Calculated properties

W (No. 223), A15 structure, in tension along [100], other stresses relaxed; PBEsol; true tensile stress σ at ε = 1%: 5.52 GPa; true tensile stress σ at ε = 2.5%: 13.0 GPa; true tensile stress σ at ε = 5%: 23.5 GPa; true tensile stress σ at ε = 7.5%: 31.6 GPa; true tensile stress σ at ε = 10%: 37.0 GPa; true tensile stress σ at ε = 12.5%: 40.0 GPa
RuSi (No. 221), in tension along [221], other stresses relaxed; r2SCAN; true tensile stress σ at ε = 1%: 2.17 GPa; true tensile stress σ at ε = 2.5%: 5.60 GPa; true tensile stress σ at ε = 5%: 10.8 GPa
Si$_{2}$N$_{2}$O (No. 36), sinoite structure, axes c < b < a, in tension along [010], other stresses relaxed; r2SCAN; true tensile stress σ at ε = 30%: 53.1 GPa; true tensile stress σ at ε = 31.2%: 52.6 GPa; true tensile stress σ at ε = 31.9%: 51.4 GPa; true tensile stress σ at ε = 32.5%: 50.6 GPa
BAs (No. 216), under a constant hydrostatic pressure of 4 GPa, in tension along [100], other stresses relaxed, stress and strain counted from the hydrostatic state; r2SCAN; true tensile stress σ at ε = 15%: 38.6 GPa; true tensile stress σ at ε = 17.5%: 43.7 GPa; true tensile stress σ at ε = 20%: 48.3 GPa; true tensile stress σ at ε = 22.5%: 52.0 GPa; true tensile stress σ at ε = 25%: 54.7 GPa; true tensile stress σ at ε = 27.5%: 56.6 GPa
WC (P-6m2), WC-type structure, under a constant hydrostatic tension of 2 GPa, in tension along [0001], other stresses relaxed, stress and strain counted from the hydrostatic state; r2SCAN (remark: past the first instability in r2SCAN); true tensile stress σ at ε = 27.5%: 110.0 GPa; true tensile stress σ at ε = 30%: 109.6 GPa; true tensile stress σ at ε = 32.5%: 108.0 GPa; true tensile stress σ at ε = 35%: 104.9 GPa
BaZrO3 (Pm-3m), cubic perovskite structure, in tension along [111], other stresses relaxed; PBEsol (remark: past the first instability in r2SCAN); true tensile stress σ at ε = 22.5%: 36.2 GPa; true tensile stress σ at ε = 25%: 38.9 GPa; true tensile stress σ at ε = 27.5%: 41.5 GPa; true tensile stress σ at ε = 30%: 43.8 GPa; true tensile stress σ at ε = 32.5%: 45.9 GPa; true tensile stress σ at ε = 35%: 47.8 GPa
ScAl$_{3}$ (No. 221), L12 structure, under a constant hydrostatic pressure of 4 GPa, in tension along [111], other stresses relaxed, stress and strain counted from the hydrostatic state; r2SCAN (remark: past the first instability in r2SCAN); true tensile stress σ at ε = 32.5%: 19.8 GPa
ZnTe (No. 216), in tension along [100], other stresses relaxed; r2SCAN; true tensile stress σ at ε = 15%: 7.83 GPa; true tensile stress σ at ε = 17.5%: 9.19 GPa; true tensile stress σ at ε = 20%: 10.5 GPa; true tensile stress σ at ε = 22.5%: 11.7 GPa; true tensile stress σ at ε = 25%: 12.8 GPa; true tensile stress σ at ε = 27.5%: 13.9 GPa